| formula | symmetry | system | theory | remark | result |
|---|---|---|---|---|---|
| gas-phase negative ion formation via e⁻ + MoOBr → MoO⁻ + Br | - | - | r2SCAN-D4//ωB97X-D3(BJ) | not checked against measurements; a ground state's spin is unsure | thermochemical threshold energy at 0 K 3.24 eV |
| gas-phase dissociative electron attachment e⁻ + InH2(NHtBu) → InH2⁻ + NHtBu | - | - | ωB97M-V//ωB97X-D3(BJ) | not checked against measurements | thermochemical threshold energy at 0 K 1.68 eV |
| clean Si(111)-2×2 with adatoms | - | band of the rock of PH2 bonded to Si (one mode per cell) at the reacting site after the step PH3(g) → PH2* + H* (at an adatom and the nearest rest atom (bare Si and bare Si)), in-plane cell area of 1.5 nm² | rev-vdW-DF2 | the product may have lower forms | harmonic wavenumber 666 cm-1 |
| first TS of the aqueous Si(OH)3-OSiH3 + HF reaction (Si-O bond breaking, cluster model of SiO2) | - | no further explicit waters, etchant at 1 mol/L, associative path; at this point: Si-F forms and H transfer | ωB97M-V/SMD//B3LYP-D4 | - | Si-O Wiberg bond order (bond to the leaving group) 0.71; intrinsic atomic orbital charge on the central Si 1.96 e; intrinsic atomic orbital charge on the leaving O -1.03 e; Si-F Wiberg bond order (forming bond) 0.20 |
| lanthanum oxide | #164 | A-type structure, in shear on (0001) along [-12-10], other stresses relaxed | RPBE | the indices depend on the axes' setting, which may be turned 180° about c from the usual one | true shear stress (at 1.4% shear strain) 0.24 GPa; true shear stress (at 3.5% shear strain) 0.62 GPa; true shear stress (at 7% shear strain) 1.29 GPa; true shear stress (at 10.5% shear strain) 1.97 GPa; true shear stress (at 14% shear strain) 2.53 GPa; true shear stress (at 17.5% shear strain) 2.92 GPa |
| BC(ads) on PtSi(011) (b < a < c setting) with outermost Si layer | - | - | optB88-vdW//rev-vdW-DF2 | the same calculation in rev-vdW-DF2 missed its lab check; the surface itself rearranges | formation energy (against BH3(g), CH4(g) and H2(g)) 2.34 eV |
| bare Ru(0001) | - | N,N-dimethylaniline adsorbed, 1.01 nm² cell | r2SCAN+rVV10 | - | shortest distance from the molecule's C to the surface's Ru 2.15 Å; shortest distance from the molecule's N to the surface's Ru 2.27 Å; elongation of the molecule's most stretched C-C bond on adsorption 4 %; net Bader charge of the adsorbed molecule -0.35 e |
| a-InGaZnO4 (low density, 4.75 g/cc) | - | 24 Ga atoms, pristine, quenched model 1 | r2SCAN with semicore states | such values missed their lab check; a learned potential made the glass | mean size of the quadrupole coupling C_Q of ⁷¹Ga (over all) 18.8 MHz; mean size of the quadrupole coupling C_Q of ⁷¹Ga (over the 22 bonded to 4 O) 19.4 MHz |
| amorphous In-Ga-Zn oxide (In:Ga:Zn = 2:3:1) | - | Ga atom (bonded to 5 O at 1.85 to 1.97 Å), defect-free, quenched sample 2 | HSE06 on r2SCAN geometries | such values missed their lab check; a learned potential made the glass; the sign means little, as η is near 1 | quadrupole coupling C_Q of ⁷¹Ga 9.1 MHz |
| cobalt disilicide | #225 | P dopant on a Co site | PBEsol + defect scattering theory | not checked against measurements | residual resistivity in the dilute limit 9.94 μΩ cm per at.% |
| 4H-silicon carbide | - | Y dopant on a Si site, 4H polytype, charge 0, spin 1/2, on the quasi-cubic site of Si, about Cs symmetry, nucleus: Si with 4 C at 1.87 to 1.89 Å, 4.46 Å from the atom with the most spin, mean of 2 alike | HSE06 | rough, as it's sensitive to the k-mesh; the isotropic part lacks core polarization | principal ²⁹Si hyperfine value (smallest in size) 0.48 MHz; principal ²⁹Si hyperfine value (middle in size) 0.64 MHz; principal ²⁹Si hyperfine value (largest in size) -7.62 MHz |
| In-Ga-Zn oxide (amorphous, 5:1:6 metal atomic ratio) | - | O atom (bonded to 2 In and 1 Zn; 3.11 Å from the defect) at an O vacancy holding one H (charge -1; as H on metal; the missing O was bonded to 1 In, 1 Ga and 2 Zn; nearest metals Zn at 2.0 Å, In at 2.1 Å, Zn at 2.3 Å, Ga at 2.4 Å and Zn at 2.9 Å) | HSE06 on r2SCAN geometries | such values missed their lab check; a learned potential made the glass; it may ionize in a larger cell; metals trap two of the electrons, and in HSE06 such forms are almost never as stable as charge +1 | quadrupole coupling C_Q of ¹⁷O 4.31 MHz |
| amorphous Si3N4 surface with 4.3 NH2 nm⁻² and 4.3 NH nm⁻² | - | reaction N-H* + Hf(MeCp)2Me(OMe) → N-Hf(MeCp)2(OMe)* + CH4 (Hf(MeCp)2Me(OMe) = methoxo(methyl)bis(methylcyclopentadienyl)hafnium) at a full inhibitor layer of acetylacetone (enol) (bound by Hacac + NH2* → C5H7O2* + NH3; 3.4 per nm²), less one molecule per cell,, A = 1.16 nm² per cell | optB88-vdW//r2SCAN+rVV10 | not checked against measurements; its edge-sharing tetrahedra may be unusually reactive; one patch of a glass that a learned potential made; the separated products may be too high; the slab has a lower form | reaction energy (from the separated reactants to the separated products) -0.39 eV |
| thermal ALD of RhSi on Si-terminated MnP-type RhSi(011) (axes b < a < c) from Rh(CH2CHCH2)(CO)2, then Si2H6 | - | doses: 10 Pa for 2 s then 100 Pa for 10 s, with 5 s purges | a mean-field microkinetic model on RPBE//rev-vdW-DF2 (worse than guessing on published processes) | this model missed its lab check; growth from the precursor alone may be false; the model has no sink for the precursor's carbon, so any that stays limits growth; self-limited growth | net Rh growth per cycle (200 °C) 4.3 atoms/nm²; net Si growth per cycle (200 °C) 4.4 atoms/nm² |
| aqueous half-reaction [Cu(CH4N2S)(H2O)5]²⁺ + e⁻ ⇌ [Cu(CH4N2S)(H2O)3]⁺ + 2 H2O | - | ligand, in any protonation state: thiourea | r2SCAN-D4/SMD//B3LYP-D4 with no outer waters and a literature proton hydration energy | the same calculation in ωB97M-V/SMD missed its lab check; the method's mean absolute error on like measurements is 0.26 V; a structure keeps a stray imaginary mode | standard reduction potential vs SHE 0.64 V |
| gaseous isopropoxodimethylaluminium (AlMe2(OiPr)) | - | C atom (bonded to 3 H and Al; one of 2 alike), isolated molecule | r2SCAN on r2SCAN+rVV10 geometries | - | Bader charge of C (ground state) -0.66 e; Bader charge of C (with the core hole, counting its charge) -1.36 e; range of the initial-state C 1s shifts over the like atoms (highest less lowest) 0.08 eV |